{"compound": "magnesium aluminium oxide (MgAl2O4)", "space_group": "P213", "method": "DFT-r2SCAN", "density [g/cm³]": 3.60, "energy above competing phases [meV/atom]": 34, "cohesive energy [eV/atom]": 6.11, "measured": "MgAl2O4 (Fd-3m): cohesive energy = 6.101 eV per atom; MgAl2O4 (spinel, Fd-3m): density = 3.6 g/cm³ (296 K)"}
{"compound": "KNaLaTaO5", "space_group": "P4/nmm", "method": "DFT-r2SCAN", "density [g/cm³]": 5.52, "energy above competing phases [meV/atom]": -21, "cohesive energy [eV/atom]": 6.09}
{"compound": "Sc3ZrAlSi2Te", "space_group": "Cmcm", "method": "r2SCAN+rVV10", "density [g/cm³]": 4.46, "energy above competing phases [meV/atom]": 52, "cohesive energy [eV/atom]": 5.22, "states at Fermi level [per eV per atom]": 0.53}
{"compound": "Zn2BeWN4", "space_group": "I-4", "method": "DFT-r2SCAN", "density [g/cm³]": 7.20, "energy above competing phases [meV/atom]": 14, "cohesive energy [eV/atom]": 4.82}
{"compound": "CsIr2Sb2", "space_group": "I4/mmm", "method": "r2SCAN+rVV10", "density [g/cm³]": 9.22, "cohesive energy [eV/atom]": 4.64, "states at Fermi level [per eV per atom]": 0.286}
{"compound": "La2Mo3O12", "space_group": "C2/c", "method": "DFT-r2SCAN", "density [g/cm³]": 4.87, "energy above competing phases [meV/atom]": -7, "cohesive energy [eV/atom]": 6.20, "measured": "density = 4.77 g/cm³ (289 K)"}
{"compound": "MgRu2ZnSi2", "space_group": "P-4m2", "method": "DFT-r2SCAN", "density [g/cm³]": 7.21, "energy above competing phases [meV/atom]": 159, "cohesive energy [eV/atom]": 4.53, "states at Fermi level [per eV per atom]": 0.21}
{"compound": "LaIr2B2", "space_group": "Fddd", "method": "DFT-r2SCAN", "density [g/cm³]": 11.80, "energy above competing phases [meV/atom]": -63, "cohesive energy [eV/atom]": 6.96, "states at Fermi level [per eV per atom]": 0.41}
{"compound": "GdSn2TaV8O28", "space_group": "P-1", "method": "DFT-r2SCAN", "density [g/cm³]": 3.56, "energy above competing phases [meV/atom]": 10, "cohesive energy [eV/atom]": 5.94}
{"compound": "BaCu3Al2", "space_group": "Cmcm", "method": "DFT-r2SCAN", "density [g/cm³]": 5.68, "energy above competing phases [meV/atom]": 48, "cohesive energy [eV/atom]": 3.69, "states at Fermi level [per eV per atom]": 0.45}
{"compound": "Hf2In2C", "space_group": "P63/mmc", "method": "DFT-r2SCAN", "density [g/cm³]": 10.22, "energy above competing phases [meV/atom]": 32, "cohesive energy [eV/atom]": 5.65, "states at Fermi level [per eV per atom]": 0.32}
{"compound": "Ti7Cd2Al2C4", "space_group": "P-3m1", "method": "r2SCAN+rVV10", "density [g/cm³]": 5.24, "energy above competing phases [meV/atom]": -1, "cohesive energy [eV/atom]": 5.78, "states at Fermi level [per eV per atom]": 0.34}
{"compound": "MgNb2Se4", "space_group": "Pbcn", "method": "DFT-r2SCAN", "density [g/cm³]": 6.00, "energy above competing phases [meV/atom]": 39, "cohesive energy [eV/atom]": 4.65}
{"compound": "La2CeYTi2O10", "space_group": "Pm", "method": "DFT-r2SCAN", "density [g/cm³]": 5.35, "cohesive energy [eV/atom]": 7.02}
{"compound": "TiMoN2", "space_group": "Imm2", "method": "DFT-r2SCAN", "density [g/cm³]": 7.30, "energy above competing phases [meV/atom]": -8, "cohesive energy [eV/atom]": 6.22, "states at Fermi level [per eV per atom]": 0.07}
{"compound": "Tl4Cu11Sn3O18", "space_group": "C2/m", "method": "r2SCAN+U+rVV10", "density [g/cm³]": 6.89, "energy above competing phases [meV/atom]": 76}